Computed values

Crystal; Space group; Case; Theory; Remark; Result
β-InSe; P63/mmc; Re substituting for Se, 25% Re; LDA; doubtful; "total spin moment ms of the cell 0.004 Bohr magnetons; maximum spin magnetic moment on a single atom 0.001 Bohr magnetons"
Ca₃Mg₇Ag₄; C2/m; point defect Vac_Mg× (site 3 of 4), 42-atom supercell; HSE06; -; N(E) within ~0.4 eV of EF 0.439 states/eV per atom
SnGe₈Si₃; P3m1; point defect As_Ge (site 1 of 8), 1 of 32 replaced; r2SCAN; -; substitutional energy 0.44 eV
ScRhPt₂; P4/mmm; point defect Ta_Sc, 1 of 8 replaced; HSE06; -; N(E) within ~0.4 eV of EF 0.556 states/eV per atom
Al₄TiGeO₁₀; Amm2; point defect Vac_Al× (site 2 of 2), 48-atom supercell; DD-r2SCANH; -; "computed largest spacing between adjacent energy levels near the Fermi level 3.872 eV; computed HOMO-LUMO gap 3.872 eV; total spin moment ms of the cell 3 Bohr magnetons; maximum spin magnetic moment on a single atom 0.798 Bohr magnetons"
CaAu₃Al₇; R3̄c; -; SG4; -; N(E) within ~0.4 eV of EF 0.343 states/eV per atom
Ba₃ZrTa₂O₉; P4/mmm; point defect Cl_O (site 2 of 4), 1 of 18 replaced; PBEsol; -; N(E) within ~0.4 eV of EF 0.216 states/eV per atom
Sc3Cu3SiGe2; P31m; Pt substituting for Cu, 1 in 9; r2SCAN+SOC; doubtful: it includes the strain energy of another functional's geometry; substitutional energy -1.28 eV
ordered Sn₀.₃Ge₀.₇; Imm2; -; PBEsol; -; N(E) within ~0.4 eV of EF 0.106 states/eV per atom
pyrite LiO₂(0 0 1) surface; -; t_film = 9.6 Å; rev-vdW-DF2; doubtful: it includes the strain energy of another functional's geometry; surface energy 0.08 J m⁻²
Pd6CuAs; I4/mmm; (100) surface, 8.1 Å film; r2SCAN; -; "mean nearest-neighbour (NN) spacing 2.576 Å; z_max − z_min of the slab's atomic positions 6.601 Å; minimum distance between any two atoms 2.440 Å"
La₃HfBi₅; P6₃/mcm; point defect Y_La, 1 of 12 replaced; HSE06; -; substitutional energy 0.65 eV
Mg2YAs2; P-3m1; (10-11) surface, 13.1 Å film; HSE06; -; computed band gap Eg 0.00 eV
MgSc4Ir2Cu; R-3m; neutral Sc vacancy (next to 1 Cu, 4 Ir, 3 Mg and 6 Sc), 32-atom cell; HSE06; -; N(E) within ~0.4 eV of EF 0.529 states/eV per atom
SnO₂; P3̄m1; sheet, 1 ML; rev-vdW-DF2; -; electron effective mass 0.35 m0
Cd₄Zn₃S₄Se₃; R3m; point defect Vac_Zn× (next to 4 S), 42-atom supercell, referenced to the pure elements; PBEsol; -; formation energy E_f 3.86 eV
Nb₂Pt₃(0 0 1) surface; Immm; t_film = 21.2 Å; vdW-DF3-opt1; -; N(E) within ~0.2 eV of EF 0.914 states/eV per atom
Al₂O₃; Pm; point defect Vac_O× (site 1 of 9), Al-rich case, periodic cell with 30 atoms; PET-OMat-S (machine-learned potential); -; formation energy E_f 1.34 eV
TiPdAl; P63/mmc; (10-10) surface, 7.7 Å film; HSE06; -; computed band gap Eg 0.00 eV
SnGe14Si; P3m1; neutral Si-on-Sn antisite, 64-atom cell, from the pure elements; HSE06; doubtful: it includes the strain energy of another functional's geometry; formation energy E_f -0.42 eV
Sr2Rh5Zn5; Pmmm; neutral Zn vacancy (next to 4 Rh and 4 Zn), 24-atom cell; HSE12; -; N(E) within ~0.4 eV of EF 0.302 states/eV per atom
Zn2InSb2; P-3m1; -; PET-OMAD-S (machine-learned potential); -; V/N 24.1 Å3/atom
Ta₂CN; P6̄m2; point defect Si_C, 1 of 8 replaced; PET-OMAD-S (machine-learned potential); -; substitutional energy 2.91 eV
Y2Co3AlGe4; P-4m2; neutral Y vacancy, 30-atom cell; r2SCAN; -; "N(E) within ~0.4 eV of EF 0.599 states/eV per atom; degree of spin polarisation around EF -16.79 %; total spin moment ms of the cell 3.865 Bohr magnetons; maximum spin magnetic moment on a single atom 1.336 Bohr magnetons"